DFT results

RhIr2 [No. 71]; r2SCAN; formation energy -0.03 eV/atom
CuGeAsTe [R3m]; HSE06; formation energy -0.08 eV/atom